DFT results

Crystal	Space group	Case	Functional	Remark	Volume [Å3/atom]
Cd5HgSe3Te3	P3m1	-	r²SCAN	-	32
LaRu	Pm-3m	-	OFR2	-	22
LiAgIn2S4	I-4	-	PET-MAD-S 1.6 (machine-learned potential)	-	24
BaAg2SiTeS2Se	Cm	-	GGA-PBEsol	-	25
IrRu3	Pm-3m	-	GGA-PBEsol	-	14
PtSnS4	C2/m	-	HSE06+D3(BJ)	-	20
ScBi3Se4Cl4	Cm	-	MACE-MPA-0+D3(BJ) (machine-learned potential)	-	29
MgPtO3	Cmcm	-	PET-OMAD-S (machine-learned potential)	-	10
Sc3Rh3Fe2CoCd3	Imm2	-	HSE12s	doubtful: it relaxed to a cell whose proportions differ from the given one's by over 8%	17
NbPd2Al	P4/mmm	pressure: 6 GPa	HISS	-	15
H2As2ZrO6	P-3	-	SevenNet-0+D3(BJ) (machine-learned potential)	-	14
ordered AlP0.8As0.2	I-4m2	pressure: 3 GPa	r²SCAN	-	20
NiGe2	I4/mcm	-	MS1	-	14
Sr2Fe2OSe2F2	I4/mmm	pressure: 4 GPa	HSE06	-	17
Ag2NaAsSe4	I-4	-	SevenNet-0 (machine-learned potential)	-	28
LiCuSc2S4	I-42m	-	HSE06	-	22
Ti2Cr	Cmcm	uniaxial strain ε = +2.4% along [010]	HSE06	-	15
CaMgSn2O6	R3	-	rigid-ion Morse (force field)	-	12
MnVF6	R-3	-	PET-OMat-S (machine-learned potential)	-	15
NbVMn2	Cmmm	-	MACE-MPA-0 (machine-learned potential)	-	13
CsRbLi4P2	Pmm2	-	GGA-PBEsol	-	24
GaAl2BP4	R3m	+2.4% isotropic strain within the (0001) plane	PET-OMat-S (machine-learned potential)	-	19
Na2LaBiS4	P2/m	-	r²SCAN	-	25
2H-NbS2	P63/mmc	-2.4% biaxial strain in the (0001) plane	r2SCAN+D3(BJ)	-	18